{"compound": "stannite Cu₂MnSnS₄", "space_group": "I4̄2m, No. 121", "system": "copper-site palladium, dopant: Pd, 25%", "method": "DFT-PBEsol", "lattice constant a [Å]": 5.435, "lattice constant c [Å]": 10.67, "mean distance from the doped site to its 4 nearest neighbours [Å]": 2.358, "change in volume per atom [%]": 0.466}
{"compound": "Si₃C₅", "space_group": "P4̄3m, No. 215", "method": "DFT-PBE", "lattice constant a [Å]": 4.207}
{"compound": "PdIn", "space_group": "P4/mmm, No. 123", "system": "biaxially strained by +1% in the (001) plane", "method": "DFT-PBE", "lattice constant a [Å]": 3.339, "lattice constant c [Å]": 3.258}
{"compound": "In₃GaSe₃S", "space_group": "P3m1, No. 156", "method": "PBE+D3(BJ)", "lattice constant a [Å]": 3.916, "lattice constant c [Å]": 16.40}
{"compound": "Mg₄GaBi", "space_group": "R3̄m, No. 166", "system": "magnesium-site zinc (10-fold site), 1/16 substitution", "method": "DFT-PBEsol", "lattice constant a [Å]": 4.620, "lattice constant c [Å]": 23.83, "mean distance from the doped site to its 10 nearest neighbours [Å]": 3.049, "change in volume per atom [%]": -1.178}
{"compound": "Cd₂SSe", "space_group": "P3m1, No. 156", "method": "DFT (r2SCAN)", "lattice constant a [Å]": 4.254, "lattice constant c [Å]": 13.86}
{"compound": "face-centered cubic Th", "method": "DFT (r2SCAN)", "lattice constant a [Å]": 5.040, "density [g/cm³]": 12.04, "mean distance to the nearest neighbour [Å]": 3.564, "mean distance from Th to its 12 nearest neighbours [Å]": 3.564, "experiment": "a = 5.08 Å (fcc), density = 11.7 g/cm³ (fcc, 293 K)"}
{"compound": "Pb4SnSeTe4", "space_group": "Imm2", "method": "DFT-PBE", "lattice constant a [Å]": 4.569, "lattice constant b [Å]": 6.475, "lattice constant c [Å]": 22.95, "density [g/cm³]": 7.518, "mean distance to the nearest neighbour [Å]": 3.167, "shortest distance between two atoms [Å]": 3.068}
{"compound": "Hf₂ZrTiN₄", "space_group": "P2/m, No. 10", "method": "DFT-PBEsol", "lattice constant a [Å]": 5.445, "lattice constant b [Å]": 3.153, "lattice constant c [Å]": 5.450}
{"compound": "Sn₃GeO₈", "space_group": "Cmmm, No. 65", "method": "DFT-PBE", "lattice constant a [Å]": 6.677, "lattice constant b [Å]": 6.706, "lattice constant c [Å]": 6.313}
{"compound": "MoSSe", "system": "molybdenum-site bismuth in a sheet, 1/12 substitution", "method": "DFT-PBE", "lattice constant a [Å]": 3.329, "height between the outermost atoms [Å]": 3.312, "mean distance from the doped site to its 6 nearest neighbours [Å]": 2.770, "change in area per atom [%]": 4.981}
{"compound": "Mo4Te3S5", "space_group": "Cm", "system": "Sc substituting for Mo (next to 4 S and 2 Te), 12.5% Sc", "method": "r2SCAN+D3(BJ)", "lattice constant a [Å]": 26.71, "lattice constant b [Å]": 3.299, "lattice constant c [Å]": 5.788, "mean distance from the doped site to its 6 nearest neighbours [Å]": 2.620, "change in volume per atom [%]": 1.263}
{"compound": "YSc₃AlN₅", "space_group": "Cm, No. 8", "system": "scandium-site magnesium (site 3 of 3), 1/9 substitution", "method": "DFT (r2SCAN)", "lattice constant a [Å]": 10.55, "lattice constant b [Å]": 3.186, "lattice constant c [Å]": 7.813, "mean distance from the doped site to its 6 nearest neighbours [Å]": 2.299, "change in volume per atom [%]": -0.405}
{"compound": "TaNbO5", "space_group": "Immm", "system": "Ti substituting for Nb, 1 in 4", "method": "DFT-PBE", "lattice constant a [Å]": 3.860, "lattice constant b [Å]": 7.749, "lattice constant c [Å]": 13.11, "mean distance from the doped site to its 5 nearest neighbours [Å]": 1.948, "change in volume per atom [%]": -0.663}
{"compound": "LiYHfZr", "space_group": "P3m1", "system": "Ta substituting for Hf, 11.1% Ta", "method": "DFT-PBEsol", "lattice constant a [Å]": 3.206, "lattice constant c [Å]": 10.58, "mean distance from the doped site to its 12 nearest neighbours [Å]": 3.091, "change in volume per atom [%]": -0.993}
{"compound": "Hf2GaSb3", "space_group": "P-4m2", "system": "W substituting for Hf, 25% W", "method": "DFT (r2SCAN)", "lattice constant a [Å]": 3.881, "lattice constant c [Å]": 8.494, "mean distance from the doped site to its 9 nearest neighbours [Å]": 2.916, "change in volume per atom [%]": -3.322}